Simulation summary

ZrS2 in R-3m by HSE06+D3 → effective mass of electrons 0.58 m0
IrSbTe in Pca21 by DFT (r2SCAN) → effective mass of electrons 0.70 m0
LaAt3 in Cmcm, 2D sheet, number of layers: 1 by HSE06+D3(BJ) → effective mass of electrons 0.84 m0
AlGa2B3N6 in P31m by DFT (LDA) → effective mass of electrons 0.59 m0